DFT results

compound, symmetry, case, functional, specific surface energy [J/m²]
KNa2Pb3Mg3In3Se12, "I222, no. 23", (101) slab, r2SCAN, 0.32